DFT results

According to DFT (PBE), CoIrRu2 (space group P3m1) (biaxially strained by +1% in the (0001) plane) has a strain perpendicular to the (0001) plane of -0.604 %.

According to DFT (PBEsol), GeTi3O8 (space group R3m) (biaxially strained by +3.6% in the (0001) plane) has a strain perpendicular to the (0001) plane of -4.293 %.

According to DFT-LDA, CdHgSSe (space group P3m1) (-1% biaxial strain in the (0001) plane) has a strain perpendicular to the (0001) plane of 0.973 %.

At the DFT (PBEsol) level, Sc4IrPtGa2 (space group R-3m) (+0.8% biaxial strain in the (0001) plane) shows a strain perpendicular to the (0001) plane of -0.592 %.

According to DFT (PBEsol), Ru7W3Ti3 (space group R3m) (biaxially strained by +1.2% in the (0001) plane) has a strain perpendicular to the (0001) plane of -1.075 %.

At the DFT (PBE) level, Nb4Ta3ZrN8 (space group P3m1) (biaxially strained by -0.75% in the (0001) plane) shows a strain perpendicular to the (0001) plane of 0.392 %.

According to PBE+D3(BJ), WSTe (space group P-6m2) (biaxially strained by +1.2% in the (0001) plane) has a strain perpendicular to the (0001) plane of -0.428 %.

According to DFT (PBE), Ga2NP (space group P3m1) (biaxially strained by -1% in the (0001) plane) has a strain perpendicular to the (0001) plane of 0.456 %.

At the DFT (PBEsol) level, LiNa2SbO4 (space group P-6m2) (biaxially strained by +1% in the (0001) plane) shows a strain perpendicular to the (0001) plane of -0.888 %.

At the DFT (PBE) level, SnGeSi8 (space group R3m) (+1.5% biaxial strain in the (0001) plane) shows a strain perpendicular to the (0001) plane of -0.559 %.

According to PBE+D3(BJ), SbVSe4 (space group P-6m2) (biaxially strained by +2% in the (0001) plane) has a strain perpendicular to the (0001) plane of -2.031 %.

According to DFT (PBE), AlGaNP (space group P3m1) (biaxially strained by +1.6% in the (0001) plane) has a strain perpendicular to the (0001) plane of -0.702 %.

According to DFT (PBEsol), Ga3Al2As4Sb (space group R3m) (+0.8% biaxial strain in the (0001) plane) has a strain perpendicular to the (0001) plane of -0.391 %.

At the PBE+D3(BJ) level, WSSe (space group P3m1) (biaxially strained by +0.8% in the (0001) plane) shows a strain perpendicular to the (0001) plane of -0.278 %.

At the rVV10 level, Sc2Ge2Se2S3 (space group P3m1) (biaxially strained by +1% in the (0001) plane) shows a strain perpendicular to the (0001) plane of -0.707 %.

At the PBE+D3(BJ) level, MoSeTe (space group R3m) (biaxially strained by +1% in the (0001) plane) shows a strain perpendicular to the (0001) plane of -0.687 %.

According to DFT (PBE), TaBiCd2O6 (space group R-3) (biaxially strained by -1% in the (0001) plane) has a strain perpendicular to the (0001) plane of 1.042 %.

At the PBE+D3(BJ) level, MoWS3Se (space group P3m1) (biaxially strained by -2% in the (0001) plane) shows a strain perpendicular to the (0001) plane of 0.718 %.

According to DFT-LDA, Co12TaTi3 (space group R-3m) (biaxially strained by -1.2% in the (0001) plane) has a strain perpendicular to the (0001) plane of 0.635 %.

According to DFT (PBE), NbMo3N4 (space group P-6m2) (+1% biaxial strain in the (0001) plane) has a strain perpendicular to the (0001) plane of -0.523 %.

At the DFT (PBE) level, WC-type zirconium monotelluride (biaxially strained by +1.5% in the (0001) plane) shows a strain perpendicular to the (0001) plane of -1.271 %.

According to DFT (PBEsol), SnTi2 (space group P63/mmc) (biaxially strained by -1% in the (0001) plane) has a strain perpendicular to the (0001) plane of 0.354 %.

According to DFT (PBEsol), Mg2CaSb2 (space group P-3m1) (biaxially strained by -1.5% in the (0001) plane) has a strain perpendicular to the (0001) plane of 1.006 %.

According to rev-vdW-DF2, trigonal GST-147 (biaxially strained by +2% in the (0001) plane) has a strain perpendicular to the (0001) plane of -2.147 %.